Computed values

DFT-r2SCAN gives an O atom (bonded to 2 Ga; to 3 Ga without the defect; 1.71 Å from the defect) at interstitial H (charge -1; as a hydroxyl; nearest metals Zn at 2.3 Å, Ga at 2.3 Å, Ga at 2.5 Å, Ga at 2.6 Å and Zn at 2.9 Å) in amorphous InGaZnO4 (remark: such values missed their lab check; a learned potential made the glass; it may ionize in a larger cell; metals trap two of the electrons, and in HSE06 such forms are almost never as stable as charge +1) a ¹⁷O quadrupole coupling C_Q (eQV_zz/h) of -4.53 MHz and an asymmetry ηQ of the quadrupole coupling tensor of 0.88.